Calculated properties

rev-vdW-DF2 on r2SCAN+rVV10 geometries predicts that one triplet O2 molecule in hydrogenated a-SiC containing 42 atom % H (Si<sub>40</sub>C<sub>44</sub>H<sub>60</sub> supercell) (remark: not checked against measurements; the glass is a bond-switching model; the search can miss sites where the gas takes an electron or reacts) has a solution energy at the lowest site (from the free gas, negative if bound, median over 5 cells) of -0.12 eV. r²SCAN predicts that a Zn atom (bonded to 4 O at 1.95 to 2.09 Å) in a-In–Ga–Zn–O with cation ratio In:Ga:Zn = 2:1:1 (quenched sample no. 2, free of defects) (remark: such values missed their lab check; a learned potential made the glass) has a quadrupole coupling C_Q of ⁶⁷Zn of 53.1 MHz and a field-gradient asymmetry η of 0.26.